First-principles data

a-SiO<sub>2</sub> (4.1 OH/nm²), band of the bend of OH bonded to Si (mixed with the Si-O stretch of OH bonded to Si; motion of the slab's own bonds; the 4th highest in wavenumber of 4 such; one mode per cell) at the reacting site before the step O-H* + SiMe2(NMe2)2 → O-SiMe(NMe2)2* + CH4, 1.5 nm² cell by DFT (PBEsol) (remark: not checked against measurements; one small patch, and a learned potential made the glass; less sure, as it couples to atoms that were held; rough, from few k-points) => infrared intensity (per cell, summed over both in-plane directions) 360 km/mol
Si(100)-(2×1), with one OH and one H on each dimer, and every OH on the same side of the row, band of the Hf-O stretch of O bonded to Hf and Si (mixed with the motion of the slab's own bonds; Si-O stretch of O bonded to Hf and Si; one mode per cell) at the reacting site after the step O-H* + HfCl4 → O-HfCl3* + HCl, 1.2 nm² cell by DFT (PBEsol) (remark: not checked against measurements; the product may have lower forms; less sure, as it couples to atoms that were held) => infrared intensity (per cell, field normal to the surface) 3.0 km/mol